DFT results

Ce1 Cu1 Hf2 N4 (Cmcm, orthorhombic) ((001) biaxial strain, ε = +2.4%) was studied in MACE-MPA-0 (machine-learned potential), where its elastic strain energy equals 16.07 meV/atom and its average in-plane normal stress (+ tensile, − compressive) equals 8.381 GPa. Within rev-vdW-DF2, PtReS4 (C2/m) (remark: without LO-TO splitting) is found to have a highest-frequency Γ mode without LO–TO splitting of 373 cm-1. Mg1 Pb1 S1 Se1 (P-6m2, hexagonal) ((0001) biaxial strain, ε = +1.6%) was studied in DFT-PBEsol (remark: doubtful), where its average high-frequency dielectric constant equals 10.55 and its long-wavelength index of refraction (isotropic average) equals 3.248. C4 Hf1 Si4 Sn1 (Cm, monoclinic) ((001) biaxial strain, ε = +1.5%) was studied in DFT-PBEsol, where its theoretical band gap Eg equals 0.0 eV.